Calculated properties

Calculations on a neutral vacant Ta site (site 1 of 2) in trigonal NbTaTiC3 (space group No. 156) (supercell of 48 atoms) with DFT (PBEsol) yield a density of states within about 0.4 eV of the Fermi level of 0.298 states/eV per atom.

With N12, we obtain for VIn15 (space group C2) (far pair) (remark: doubtful: it includes the strain energy of another functional's geometry) an interaction energy of the pair (negative for attraction) of -0.223 eV.

With WC, we obtain for a (001)-oriented slab of SnZnCa (film thickness ~8 Å, plane indexed on the ordered lattice, La replacing the outermost Ca atoms) a density of states within about 0.2 eV of the Fermi level of 0.303 states/eV per atom.

With DFT (PBEsol), we obtain for Cl incorporated on the S sublattice in hexagonal IrCsS2 (space group No. 194) (1-in-16 replacement) a calculated widest gap near the Fermi level of 0.827 eV and a calculated gap between filled and empty levels of 0.000 eV.

With DFT (PBEsol), we obtain for Pt substituting for Fe in ZrTiFe2Ir2Al2 (space group P-4m2) (1 in 8) (remark: doubtful: the moment doesn't fit the electron count, so bands are partly filled on this k-mesh) a net spin moment of the cell of 0.967 μB and a largest spin moment on one atom of 1.076 μB.

Calculations on the (001) surface of Sr3GeO (space group Pnma) (14.1 Å film) with r2SCAN meta-GGA yield an electron affinity of 1.63 eV.

With HSE06 hybrid DFT, we obtain for Ba4Sc2TaSnO12 (space group I4/mmm) an energy of formation of -2.90 eV/atom.

With HSE06 hybrid DFT, we obtain for Se incorporated on the O sublattice (site 3 of 3) in triclinic BiY3O3 (space group No. 2) (1-in-12 replacement) (remark: doubtful: it includes the strain energy of another functional's geometry) a substitution energy of 3.48 eV.

Calculations on the (110) facet of cubic GaAuZr (space group No. 216) (4.4 Å thick film) with r2SCAN+SOC (remark: doubtful: it includes the strain energy of another functional's geometry) yield a surface energy of 1.74 J/m2.

Calculations on the (100) facet of tetragonal Zn2MgSSe2 (space group No. 119) (9.9 Å thick film) with HSE06 hybrid DFT yield a mean distance to the nearest neighbour of 2.401 Å, a distance between the film's outermost nuclei of 8.435 Å and a shortest distance between two atoms of 2.292 Å.

With r2SCAN meta-GGA, we obtain for rhombohedral Mn5O8 (space group No. 166) a lattice constant a of 5.792 Å and a lattice constant c of 15.19 Å.

With r2SCAN meta-GGA, we obtain for the (110) surface of V3Mo2Rh (space group P4/mmm) (4.3 Å film) a mean distance to the nearest neighbour of 2.461 Å, a distance between the film's outermost nuclei of 2.020 Å and a shortest distance between two atoms of 2.451 Å.

With HSE06 hybrid DFT, we obtain for a neutral vacant Mo site (next to 1 Al, 10 Mo and 3 Ti) in monoclinic AlMo6Ti (space group No. 12) (24-atom supercell, referenced to the pure elements) (remark: doubtful: it includes the strain energy of another functional's geometry) a defect formation energy of 3.98 eV.

With r2SCAN meta-GGA, we obtain for a neutral Mo-on-Ir antisite in ZrTiMoIr (space group F-43m) (32-atom cell, from the pure elements) a defect formation energy of 2.51 eV.

Calculations on SnPbO3 (space group R-3) with r2SCAN+rVV10 yield a density of 7.574 g/cm³, a mean distance to the nearest neighbour of 2.105 Å, a lattice constant a of 5.435 Å and a mean distance from Sn to its 6 nearest neighbours of 2.067 Å. Experiment gives SnPbO3 (phase not stated) a density of 8.1 g/cm³.

With MS1, we obtain for As incorporated on the Bi sublattice in rhombohedral Bi2Sb2Te3 (space group No. 166) (1-in-8 replacement) (remark: doubtful: it includes the strain energy of another functional's geometry) a substitution energy of 0.11 eV.